DFT results

At the DFT (r2SCAN) level, orthorhombic Hf$_3$Ir$_2$PdGaAl$_2$ (#38) shows a reflectance at 589 nm of 53.52 %, an extinction coefficient at 589 nm of 3.122, a refractive index at 193 nm of 1.626 and an extinction coefficient at 193 nm of 2.534. According to DFT (r2SCAN), tetragonal Sr$_3$TiFe$_2$O$_9$ (strontium titanium iron oxide) (#123) (+1.6% uniaxial deformation along [110]) (remark: doubtful: two programs disagree under PBEsol) has a reflectance at 589 nm of 34.91 % and an extinction coefficient at 589 nm of 1.679.